First-principles data

Q: What does GGA-PBEsol give for the band of the symmetric N-C stretch of CH2 bonded to C and N (mixed with the rock of CH3 bonded to C; C-C stretch of CH3 bonded to C; one mode per cell) at the reacting site after the step O-H* + Hf(NEt2)4 → O-Hf(NEt2)3* + HNEt2 on (101) surface of α-cristobalite SiO₂ with 4.9 Q³ silanols/nm² (cell area 1.6 nm²) (remark: the product may have lower forms)?
A: The average length of the bonds undergoing the stretching vibration is 1.475 Å.